Compound	Space group	Method	Remark	Result	experiment
CsCl-type CaPd	Pm-3m, No. 221	r2SCAN	-	a-axis length 3.506 angstrom	a = 3.518 Å (cP2)
W3Se5Te	Cm, No. 8	GFN1-xTB (tight binding)	doubtful: it relaxed to a cell whose proportions differ from the given one's by over 8%	m_e* 0.49 m_0	-
LiScNiSi	F-43m, No. 216	HSE06	-	theoretical width of the largest electronic gap close to E_F 0.940 eV; theoretical highest occupied to lowest unoccupied eigenvalue gap 0.940 eV	-
CaMnRhP2	I-4m2, No. 119	HSE06	-	theoretical energy band gap 0.00 eV	-